Within RPBE ΔSCF on r2SCAN+rVV10 geometries, a surface W atom (bonded to 10 W, and to Br of the adsorbate; level with the adsorbate-free surface's top heavy atom; one of 6 alike) beside reacted Br2 (split into 2 × Br (on W)) on bare (110)-oriented tungsten surface (coverage 0.88 per nm²) (remark: its lab check passed, but had no case like this; other products may be lower) is found to have a W 4f7/2 binding energy (referenced to the Fermi level, calibrated to one measured line) of 31.24 eV and a W 4f7/2 CLS relative to the substrate component of -0.15 eV.
Within DD-r2SCAN, a pair made of a vacant Al site and a Ca substitutional on Al in corundum (Al2O3) (in its lowest form at each charge) (remark: the supercell may bias an open shell's anisotropy; not checked against measurements) is found to have a lowest eigenvalue of the elastic dipole tensor in charge state -3, with the Fermi level at the VBM (positive for lattice expansion) of 19.6 eV, an elastic dipole P_mid (intermediate eigenvalue, positive for outward expansion of the crystal), charge -3, E_F = VBM of 32.9 eV and a largest principal value of the elastic dipole tensor in charge state -3 with the Fermi level at the VBM (positive for lattice expansion) of 43.4 eV.